compound; symmetry; method; result
Cr3N2; #12; r2SCAN; "Cr 3d electron count per atom (filled states) 4.7; centroid of the occupied Cr 3d PDOS (E_F = 0) -2.75 eV; N 2p electron count per atom (filled states) 4.2; centroid of the occupied N 2p PDOS (E_F = 0) -5.78 eV"
Au5Cu4Fe; #123; r2SCAN + spin-orbit coupling; "MAE per unit volume -1.43 MJ/m³; magnetocrystalline anisotropy energy -1.3 meV per magnetic atom"